Computed values

HSE06 hybrid DFT run on Mg2TaN3 (space group Cmc21) finished: calculated Eg^dir = 4.40 eV, calculated band gap including spin-orbit coupling = 4.19 eV, ρ_calc = 5.71 g/cm³, E_compound − E_competing phases = 60 meV per atom